Simulation summary

| Compound | Symmetry | Case | Theory | Remark | Result |
|---|---|---|---|---|---|
| tetragonal niobium trialuminide (NbAl3) | #139 | Bi diffusion via vacancies, substitutional on the Al site, paired with an Al vacancy, chemical potentials limited by the elemental phases or spontaneous vacancy formation, competing compounds neglected | RPBE on r2SCAN geometries | the same calculation in r2SCAN missed its lab check; diffusion in real samples may be far faster | Q with thermal equilibrium vacancies (Nb-rich limit) 1.74 eV; Q with thermal equilibrium vacancies (Al-rich limit) 2.29 eV |
| hexagonal molybdenum phosphide (MoP) | #187 | Si diffusion via vacancies, substitutional on the Mo site, paired with a Mo vacancy, chemical potentials limited by the elemental phases or spontaneous vacancy formation, competing compounds neglected | optB86b-vdW on r2SCAN geometries | the same calculation in r2SCAN missed its lab check; a structure wasn't relaxed in its final electronic state; diffusion in real samples may be far faster | Q with thermal equilibrium vacancies (Mo-rich limit) 5.24 eV; Q with thermal equilibrium vacancies (P-rich limit) 3.87 eV |
| hexagonal Ti2AlN | #194 | In diffusion via vacancies, substituting for Al, as a complex with a vacant Al site | RPBE on r2SCAN geometries | the same calculation in r2SCAN missed its lab check; diffusion in real samples may be far faster | activation energy for diffusion including the vacancy formation energy relative to bulk aluminum 3.49 eV |
| RhSi | Pnma | Ru migration by the vacancy mechanism, on Rh's site, paired with a vacancy of Rh, axes b < a < c, rich limits set by the pure elements or spontaneous vacancies, ignoring other compounds | DFT-r2SCAN | this method missed its lab check; diffusion in real samples may be far faster | Q with thermal equilibrium vacancies (Rh-rich limit) 5.75 eV; Q with thermal equilibrium vacancies (Si-rich limit) 4.06 eV |
| RuAl | Pm-3m | Re migration by the vacancy mechanism, starting from Re on Ru's site and a vacancy of Ru, whose lowest pair has Re moved to Al's site, rich limits set by the pure elements or spontaneous vacancies, ignoring other compounds | PBEsol on r2SCAN geometries | the same calculation in r2SCAN missed its lab check; an upper bound; diffusion in real samples may be far faster | Q with thermal equilibrium vacancies (Ru-rich limit) 4.06 eV; Q with thermal equilibrium vacancies (Al-rich limit) 2.80 eV |
| Ru2Al3 | I4/mmm | Ge migration by the vacancy mechanism, on Al's site, paired with a vacancy of Al, rich limits set by the pure elements or spontaneous vacancies, ignoring other compounds | PBEsol on r2SCAN geometries | the same calculation in r2SCAN missed its lab check; an upper bound; diffusion in real samples may be far faster | Q with thermal equilibrium vacancies (Ru-rich limit) 2.80 eV; Q with thermal equilibrium vacancies (Al-rich limit) 3.92 eV |
| hexagonal vanadium aluminum carbide (V2AlC) | #194 | Zr diffusion via vacancies, substituting for Al, as a complex with a vacant Al site | PBEsol on r2SCAN geometries | the same calculation in r2SCAN missed its lab check; an upper bound; diffusion in real samples may be far faster | activation energy for diffusion including the vacancy formation energy relative to bulk aluminum 3.75 eV |
| cubic trinickel silicide (Ni3Si) | #221 | Cd diffusion via vacancies, substitutional on the Ni site, paired with a Ni vacancy, chemical potentials limited by the elemental phases or spontaneous vacancy formation, competing compounds neglected | optB86b-vdW on r2SCAN geometries | the same calculation in r2SCAN missed its lab check; an upper bound; diffusion in real samples may be far faster | Q with thermal equilibrium vacancies (Ni-rich limit) 2.28 eV; Q with thermal equilibrium vacancies (Si-rich limit) 1.67 eV |
| cubic nickel disilicide (NiSi2) | #225 | Bi diffusion via vacancies, substitutional on the Si site, paired with a Si vacancy, chemical potentials limited by the elemental phases or spontaneous vacancy formation, competing compounds neglected | PBEsol on r2SCAN geometries | the same calculation in r2SCAN missed its lab check; an upper bound; diffusion in real samples may be far faster | Q with thermal equilibrium vacancies (Ni-rich limit) 0.62 eV; Q with thermal equilibrium vacancies (Si-rich limit) 1.30 eV |
| cubic zirconium mononitride (ZrN) | #225 | Cd diffusion via vacancies, substitutional on the Zr site, paired with a Zr vacancy, chemical potentials limited by the elemental phases or spontaneous vacancy formation, competing compounds neglected | PBEsol on r2SCAN geometries | the same calculation in r2SCAN missed its lab check; diffusion in real samples may be far faster | Q with thermal equilibrium vacancies (Zr-rich limit) 7.01 eV; Q with thermal equilibrium vacancies (N-rich limit) 4.04 eV |
| cubic gold (Au) | #225 | Cd diffusion via vacancies, substituting for Au, as a complex with a vacant Au site | optB86b-vdW on r2SCAN geometries | the same calculation in r2SCAN missed its lab check on differences between solutes | E_a for diffusion, equilibrium c_v 1.13 eV; diffusion activation energy at constant vacancy concentration 0.52 eV |
| tetragonal molybdenum disilicide (MoSi2) | #139 | Rh diffusion via vacancies, substitutional on the Mo site, paired with a Mo vacancy, chemical potentials limited by the elemental phases or spontaneous vacancy formation, competing compounds neglected | PBEsol on r2SCAN geometries | the same calculation in r2SCAN missed its lab check; may not be converged with the cell's size; an upper bound; diffusion in real samples may be far faster | Q with thermal equilibrium vacancies (Mo-rich limit) 9.66 eV; Q with thermal equilibrium vacancies (Si-rich limit) 7.86 eV |
| cubic RuTi | #221 | La diffusion via vacancies, La on an Ru site next to an Ru vacancy, the lowest-energy complex having La shifted to Ti's site, μ limits set by elemental references or spontaneous vacancies, other phases excluded | optB86b-vdW on r2SCAN geometries | the same calculation in r2SCAN missed its lab check; a structure wasn't relaxed in its final electronic state; may not be converged with the cell's size; an upper bound; diffusion in real samples may be far faster | Q with thermal equilibrium vacancies (Ru-rich limit) 5.79 eV; Q with thermal equilibrium vacancies (Ti-rich limit) 4.27 eV |
| TiSi2 | Cmcm | Zn migration by the vacancy mechanism, on Si's site, paired with a vacancy of Si, axes a < c < b, rich limits set by the pure elements or spontaneous vacancies, ignoring other compounds | DFT-r2SCAN | this method missed its lab check; diffusion in real samples may be far faster | Q with thermal equilibrium vacancies (Ti-rich limit) 1.05 eV; Q with thermal equilibrium vacancies (Si-rich limit) 1.75 eV |
| hexagonal palladium silicide (Pd2Si) | #189 | Ca diffusion via vacancies, substitutional on the Pd site, paired with a Pd vacancy, chemical potentials limited by the elemental phases or spontaneous vacancy formation, competing compounds neglected | optB86b-vdW on r2SCAN geometries | the same calculation in r2SCAN missed its lab check; diffusion in real samples may be far faster | Q with thermal equilibrium vacancies (Pd-rich limit) 2.58 eV; Q with thermal equilibrium vacancies (Si-rich limit) 1.57 eV |
| hexagonal zirconium diboride (ZrB2) | #191 | Li diffusion via vacancies, substitutional on the Zr site, paired with a Zr vacancy, chemical potentials limited by the elemental phases or spontaneous vacancy formation, competing compounds neglected | RPBE on r2SCAN geometries | the same calculation in r2SCAN missed its lab check; may not be converged with the cell's size; a lower, disordered structure isn't counted; diffusion in real samples may be far faster | Q with thermal equilibrium vacancies (Zr-rich limit) 9.78 eV; Q with thermal equilibrium vacancies (B-rich limit) 6.79 eV |
| cubic hafnium monocarbide (HfC) | #225 | Ag diffusion via vacancies, substitutional on the C site, paired with a C vacancy, chemical potentials limited by the elemental phases or spontaneous vacancy formation, competing compounds neglected | PBEsol on r2SCAN geometries | the same calculation in r2SCAN missed its lab check; diffusion in real samples may be far faster | Q with thermal equilibrium vacancies (Hf-rich limit) 3.52 eV; Q with thermal equilibrium vacancies (C-rich limit) 4.73 eV |
| tetragonal tungsten disilicide (WSi2) | #139 | Rh diffusion via vacancies, substitutional on the Si site, paired with a Si vacancy, chemical potentials limited by the elemental phases or spontaneous vacancy formation, competing compounds neglected | PBEsol on r2SCAN geometries | the same calculation in r2SCAN missed its lab check; may not be converged with the cell's size; an upper bound; diffusion in real samples may be far faster | Q with thermal equilibrium vacancies (W-rich limit) 2.17 eV; Q with thermal equilibrium vacancies (Si-rich limit) 2.84 eV |
| cubic tantalum monocarbide (TaC) | #225 | La diffusion via vacancies, substitutional on the Ta site, paired with a Ta vacancy, chemical potentials limited by the elemental phases or spontaneous vacancy formation, competing compounds neglected | optB86b-vdW on r2SCAN geometries | the same calculation in r2SCAN missed its lab check; diffusion in real samples may be far faster | Q with thermal equilibrium vacancies (Ta-rich limit) 8.09 eV; Q with thermal equilibrium vacancies (C-rich limit) 7.49 eV |
| orthorhombic dinickel silicide (Ni2Si) | #62 | Sn diffusion via vacancies, Ni sublattice, paired with V_Ni, lattice parameters b < a < c, rich limits at the elemental references or the onset of spontaneous vacancy formation, other compounds not considered | optB86b-vdW on r2SCAN geometries | the same calculation in r2SCAN missed its lab check; an upper bound; diffusion in real samples may be far faster | Q with thermal equilibrium vacancies (Ni-rich limit) 2.02 eV; Q with thermal equilibrium vacancies (Si-rich limit) 1.21 eV |
| cubic nickel monoaluminide (NiAl) | #221 | Os diffusion via vacancies, substitutional on the Ni site, paired with a Ni vacancy, chemical potentials limited by the elemental phases or spontaneous vacancy formation, competing compounds neglected | PBEsol on r2SCAN geometries | the same calculation in r2SCAN missed its lab check; diffusion in real samples may be far faster | Q with thermal equilibrium vacancies (Ni-rich limit) 4.81 eV; Q with thermal equilibrium vacancies (Al-rich limit) 3.69 eV |
| RuSi | Pm-3m | Si migration by the vacancy mechanism, self-diffusion, rich limits set by the pure elements or spontaneous vacancies, ignoring other compounds | RPBE on r2SCAN geometries | the same calculation in r2SCAN missed its lab check; diffusion in real samples may be far faster | Q with thermal equilibrium vacancies (Ru-rich limit) 1.76 eV; Q with thermal equilibrium vacancies (Si-rich limit) 2.23 eV |
| tetragonal iridium dioxide (IrO2) | #136 | Fe diffusion via vacancies, substitutional on the Ir site, paired with an Ir vacancy, chemical potentials limited by the elemental phases or spontaneous vacancy formation, competing compounds neglected | PBEsol on r2SCAN geometries | the same calculation in r2SCAN missed its lab check; a saddle isn't fully relaxed; a lower path may be missing; diffusion in real samples may be far faster | Q with thermal equilibrium vacancies (Ir-rich limit) 6.96 eV; Q with thermal equilibrium vacancies (O-rich limit) 4.31 eV |
| MoC | P-6m2 | Fe migration by the vacancy mechanism, on Mo's site, paired with a vacancy of Mo, rich limits set by the pure elements or spontaneous vacancies, ignoring other compounds | DFT-r2SCAN | this method missed its lab check; diffusion in real samples may be far faster | Q with thermal equilibrium vacancies (Mo-rich limit) 8.57 eV; Q with thermal equilibrium vacancies (C-rich limit) 8.15 eV |